(111)-oriented silicon in which every top surface atom carries one H atom, etch step (*Si)2SiI2 → the surface without it + SiI2(g) (SiI2 leaving; once the site has reacted with 1 HI), lateral cell size: 1.15 nm²
functional: r2SCAN+rVV10
remark: the saddle may be that of another motion
Si-Si distance at the transition state (a bond that the reaction breaks, shorter of two): 3.42 Å
Si-Si distance at the transition state (a bond that the reaction breaks, longer of two): 4.18 Å